DFT results

crystal; symmetry; functional; formation energy [eV/atom]
Mg₈PtBi₂; C2/m, #12; DFT-r2SCAN; -0.3
YFe₂In; Pmma, #51; DFT-r2SCAN; -0.2
RhCuZn₂; I4/mmm, #139; DFT-r2SCAN; -0.3
TaRuRhPt; Pmmm, #47; DFT-r2SCAN; -0.6
Pd₃Cu₂Au₄; C2/m, #12; DFT-r2SCAN; -0.1
NaLiPuCl6; P-31c; r2SCAN+rVV10; -2.1
Ni₃Te₄; C2/m, #12; DFT-r2SCAN; -0.2
FeRuIr₂; Pmmm, #47; DFT-r2SCAN; -0.1
Ag₅Au₂Sn; Pbam, #55; DFT-r2SCAN; 0.0
Sr₂YCu₂AlO₇; Ima2, #46; DFT-r2SCAN; -2.6
La2Au3Ga2; Cmcm; DFT-r2SCAN; -0.8
Cs₂Pb(TeO₃)₂; R-3m, #166; DFT-r2SCAN; -1.4
Er₂SiO₄Se; Pbcm, #57; DFT-r2SCAN; -3.3
MgPt3(SO4)6; R3; DFT-r2SCAN; -1.2
LaPdAlSi₂; I-4m2, #119; DFT-r2SCAN; -0.8
Pd₃Zn; Pm-3m, #221; DFT-r2SCAN; -0.3
Sr₂InSnN; P2₁/m, #11; r2SCAN+rVV10; -0.7
ScZr₂Mn; I4/mmm, #139; DFT-r2SCAN; 0.0
Na₂CoCl₂F₂; C2/m, #12; r2SCAN+U; -2.2
Co₈In; I4/mmm, #139; DFT-r2SCAN; 0.1
CaLa₇Mn₈O₂₄; Pm, #6; r2SCAN+U; -3.0
Mg8Au; I4/mmm; DFT-r2SCAN; -0.1
Sc4HfIn5; P4/mmm; DFT-r2SCAN; -0.5
MoCr₂B₄; Immm, #71; DFT-r2SCAN; -0.4